{"compound": "Hg3Zn2SeTe4", "space_group": "Cm", "method": "GGA-PBEsol", "formation enthalpy [eV per atom]": -0.18}
{"compound": "caesium silver antimony chloride double perovskite", "space_group": "Fm-3m", "method": "GGA-PBEsol", "formation enthalpy [eV per atom]": -1.36}
{"compound": "CaPb3I8", "space_group": "P-3m1", "system": "two-dimensional structure, 1 layer", "method": "PET-OMat-S+D3(BJ) (machine-learned potential)", "formation enthalpy [eV per atom]": -1.13}
{"compound": "Hf2NbCN2", "space_group": "Pmm2", "method": "GGA-PBE", "remark": "doubtful: it includes the strain energy of another functional's geometry", "formation enthalpy [eV per atom]": -1.31}
{"compound": "CdBi2O6", "space_group": "Pmn21", "method": "SCAN", "remark": "doubtful: it includes the strain energy of another functional's geometry", "formation enthalpy [eV per atom]": -0.83}
{"compound": "HfZrTaSe6", "space_group": "P312", "system": "two-dimensional structure, 1 layer", "method": "PBE+D3(BJ)", "formation enthalpy [eV per atom]": -1.01}
{"compound": "MgLaTl", "space_group": "P-62m", "method": "PBE+D3(BJ)", "remark": "doubtful: it includes the strain energy of another functional's geometry", "formation enthalpy [eV per atom]": -0.39}
{"compound": "ZrRuSi", "space_group": "P-62m", "method": "PW91", "remark": "doubtful: it includes the strain energy of another functional's geometry", "formation enthalpy [eV per atom]": -0.93}